{"formula": "(001) C3NbTa2 surface", "sg": "Cmcm, no. 63", "case": "slab thickness = 8.9 Å", "xc": "DFT-r2SCAN", "mean distance to the nearest neighbour [Å]": 2.132, "distance between the film's outermost nuclei [Å]": 6.830, "shortest distance between two atoms [Å]": 2.032}
{"formula": "chalcopyrite AlCuSe2", "sg": "I-42d, no. 122", "case": "Sn on the Cu site (Sn_Cu), 1 in every 10 substituted", "xc": "DFT-r2SCAN", "remark": "doubtful", "substitution energy [eV]": 2.96}
{"formula": "CdMg2Se3", "sg": "Cc, no. 9", "xc": "DFT-PBEsol", "calculated band gap [eV]": 1.80}
{"formula": "CdLi2S4Si", "sg": "I-4, no. 82", "xc": "MS-PBEl", "mean electron effective mass [electron masses]": 0.41}
{"formula": "BaSr2CaSb2O", "sg": "I4mm", "case": "(100) surface, 9.9 Å film", "xc": "DFT-r2SCAN", "surface energy [J/m²]": 0.65}
{"formula": "(101) Nb2Pt surface", "sg": "I4/mcm, no. 140", "case": "slab thickness = 6.0 Å", "xc": "DFT-r2SCAN", "surface energy [J/m²]": 2.44}
{"formula": "Ti4Co7Ge6", "sg": "Im-3m", "xc": "DFT-HSE06", "density of states within about 0.4 eV of the Fermi level [states/eV per atom]": 0.612}
{"formula": "C5Ge3Si8", "sg": "Cm, no. 8", "case": "As on the Ge site (As_Ge) (site 1 of 3), 1 in every 6 substituted", "xc": "DFT-PBEsol", "remark": "doubtful: it relaxed to a cell whose proportions differ from the given one's by over 8%", "substitution energy [eV]": 0.08}